interstitial C at the asymmetric 52.2° grain boundary (3 -4 0)/(2 -11 10) (Σ75) in bcc Mo, site ranked 3 of 140 from the most stable by a learned potential, 0.67 solute atoms per nm²
functional: RPBE
remark: not checked against measurements
solute segregation energy with respect to the most stable solute site in bulk Mo (negative for attraction): -2.01 eV